Simulation summary

According to RPBE, the (001) Ru5CuAl6 surface (Immm) has a specific surface energy of 1.96 J m⁻². According to r2SCAN+rVV10, the (010) surface of Sr3Al2As4 (C2/c) has a specific surface energy of 0.76 J m⁻². According to r²SCAN, the (210) Rh2UO6 surface (P42/mnm) (remark: may be polar) has a specific surface energy of 1.57 J m⁻². According to r²SCAN, the (101) Ti11O18 surface (P1) has a specific surface energy of 1.20 J m⁻². At the r²SCAN level, the (110) GdPdIn surface (Pnma) shows a specific surface energy of 1.12 J m⁻². According to r²SCAN, the (011) CuAu2AsO4 surface (P1) has a specific surface energy of 0.43 J m⁻². According to r²SCAN, the (010) surface of Ho2InSe (Cmcm) has a specific surface energy of 0.66 J m⁻². At the r²SCAN level, the (100) Ca3PdN surface (Pnma) shows a specific surface energy of 0.77 J m⁻². At the r²SCAN level, the (11-23) Ac3Rh2 surface (R-3c) shows a specific surface energy of 0.82 J m⁻². At the r²SCAN level, the (20-21) MgZn2-type HfAl2 surface shows a specific surface energy of 1.76 J m⁻². At the r²SCAN level, the (011) Pt2PdSi surface (Pnma) shows a specific surface energy of 1.48 J m⁻². According to r²SCAN, the (20-1) Rh2PtSn4 surface (C2/m) has a specific surface energy of 1.02 J m⁻². At the r²SCAN level, the (121) Rb3W2N5 surface (I41) (remark: may be polar) shows a specific surface energy of 0.78 J m⁻². According to r²SCAN, the (110) silver tellurate surface (C2/c) (remark: perhaps lowered by a distortion) has a specific surface energy of 0.75 J m⁻². At the DFT-LDA level, the (131) LaPd3Pt2 surface (Cmmm) shows a specific surface energy of 1.78 J m⁻². At the r2SCAN+rVV10 level, the (201) infinite-layer CaCuO2 surface shows a specific surface energy of 1.48 J m⁻². According to r2SCAN+rVV10, the (100) double perovskite Ba2CaMoO6 surface has a specific surface energy of 1.18 J m⁻². At the r2SCAN+rVV10 level, the (102) AgCu2PSe4 surface (I-42m) shows a specific surface energy of 0.50 J m⁻². At the r2SCAN+rVV10 level, the (0001) YPt2Sn surface (P63/mmc) shows a specific surface energy of 1.69 J m⁻². At the r²SCAN level, the (40-1) YAuTe2 surface (Cm) (remark: may be polar) shows a specific surface energy of 0.41 J m⁻². At the r²SCAN level, the (111) YRh16Pt7 surface (Cm) shows a specific surface energy of 2.25 J m⁻². At the r2SCAN+rVV10 level, the (114) Sc5Ga2Sb surface (I4/mcm) shows a specific surface energy of 1.42 J m⁻². At the r²SCAN level, the (001) Mg4Mn5Te3O18 surface (P-1) (remark: may be polar) shows a specific surface energy of 0.93 J m⁻². According to r2SCAN+rVV10, the (120) potassium metavanadate surface (Pbcm) has a specific surface energy of 0.39 J m⁻².